Simulation summary

1. CdAl3Mg3 [Cm, #8]: optB86b-vdW (remark: doubtful: it includes the strain energy of another functional's geometry) enthalpy of mixing ΔH_mix from the C2/m end members Mg3Al4 and Mg3Cd4 13.35 meV atom⁻¹